Crystal & Symmetry & Functional & Volume per atom [Å3/atom] \\
\hline
Rb2Hg2PdBr2Cl6 & C2/m, No. 12 & r2SCAN+rVV10 & 27.9 \\
Co2O(CO3)2 & C2, No. 5 & r2SCAN+U & 16.6 \\
C14H18Cl2N2O2Ti & Cc & r2SCAN+rVV10 & 10.3 \\
IrPt2Zn4 & Cmmm & r²SCAN & 15.2 \\
Y6PtI10 & P-1, No. 2 & r2SCAN+rVV10 & 36.9 \\
TlAgMnI4 & I-4, No. 82 & r2SCAN+U+rVV10 & 38.2 \\
Ca2Ag & Pnma, No. 62 & r²SCAN & 33.2 \\
Tl2Cu2MnTe4 & C2/m & r2SCAN+rVV10 & 26.2 \\
SrRuSi3 & I4mm, No. 107 & r²SCAN & 18.1 \\
Au5In2Ga2 & C2/m, No. 12 & r²SCAN & 21.4 \\
La2CuZn4Ga3 & P-4m2, No. 115 & r²SCAN & 19.2 \\
Mg8Rh & I4/mmm, No. 139 & r²SCAN & 20.1 \\
CaMgAuZn & F-43m, No. 216 & r²SCAN & 20.6 \\
Zr7Te & Fm-3m, No. 225 & r²SCAN & 22.6 \\
Nb4BSe5 & C2/m, No. 12 & r²SCAN & 19.7 \\
InTa3Se6 & P6_3/mcm, No. 193 & r2SCAN+rVV10 & 24.8 \\